With GGA-PBEsol, we obtain for NiLa in R-3m a ΔHf of -0.24 eV atom⁻¹. Measurements on NiLa (Cmcm) find a formation enthalpy of -49.6 kJ/mol, or -0.257 eV/atom (298 K, high temperature calorimetry).
With optB86b-vdW, we obtain for GaIn4NSb4 in R3m (remark: doubtful: it includes the strain energy of another functional's geometry) a ΔHf of 0.14 eV atom⁻¹.
Calculations on HfAl2Si in I4/mmm with GGA-PBEsol yield a ΔHf of -0.44 eV atom⁻¹.
Calculations on Ba4Mn4Sn3Ge in I4mm with r²SCAN (remark: not the ground state) yield a ΔHf of -0.49 eV atom⁻¹.
With RPA@PBEsol, we obtain for AgCu2Ru in F-43m (remark: doubtful: it includes the strain energy of another functional's geometry) a ΔHf of 0.48 eV atom⁻¹.
Calculations on PbZn4S2Se3 in R3m with SG4 yield a ΔHf of -0.54 eV atom⁻¹.
Calculations on ZrInSe in P4/nmm with r²SCAN yield a ΔHf of -0.91 eV atom⁻¹.
With HSE, we obtain for Zn4HgCdS2Te4 in C222 a ΔHf of -0.60 eV atom⁻¹.
With r²SCAN, we obtain for Zn2Hg2STe3 in R3m a ΔHf of -0.39 eV atom⁻¹.
Calculations on Pt2NbSe3Te3 in P3m1 with LDA (remark: doubtful: it includes the strain energy of another functional's geometry) yield a ΔHf of -0.37 eV atom⁻¹.
Calculations on PdSrP in P-6m2 with mBEEF yield a ΔHf of -1.08 eV atom⁻¹.
Calculations on AlRhCo2 in P4/mmm with RPA@PBEsol (remark: doubtful: it includes the strain energy of another functional's geometry) yield a ΔHf of -0.31 eV atom⁻¹.
Calculations on MoHf2 in P-3m1 with r²SCAN yield a ΔHf of 0.05 eV atom⁻¹.
With PET-OMat-S (machine-learned potential), we obtain for BeCd4S4Se in R3m a ΔHf of -0.62 eV atom⁻¹.
With vdW-DF2, we obtain for Mo3V in Fm-3m a ΔHf of -0.09 eV atom⁻¹.
With WC, we obtain for InAl4As3Bi2 in Imm2 (remark: doubtful: it includes the strain energy of another functional's geometry) a ΔHf of -0.16 eV atom⁻¹.
Calculations on Zn4ScCa in F-43m with AM05 (remark: doubtful: it includes the strain energy of another functional's geometry) yield a ΔHf of -0.30 eV atom⁻¹.
Calculations on Al4ZnIr5 in P4/mmm with HSE (remark: doubtful: it includes the strain energy of another functional's geometry) yield a ΔHf of -1.04 eV atom⁻¹.
With PET-OMat-S (machine-learned potential), we obtain for VNbC in P21/m a ΔHf of -0.44 eV atom⁻¹.
With HSE, we obtain for CdHfSc2C in P4/mmm a ΔHf of -0.58 eV atom⁻¹.
Calculations on CuCo4Lu5 in P4/mmm with PET-OMat-S (machine-learned potential) yield a ΔHf of -0.28 eV atom⁻¹.
Calculations on Cd3BeSeTe3 in R3m with r²SCAN+SOC (remark: doubtful: it includes the strain energy of another functional's geometry) yield a ΔHf of -0.46 eV atom⁻¹.
Calculations on BaCaBiSbO6 in R3 with r²SCAN+D3(BJ)-ATM yield a ΔHf of -2.25 eV atom⁻¹.
With r²SCAN, we obtain for Al2Ga3InSb6 in Pmm2 a ΔHf of -0.23 eV atom⁻¹.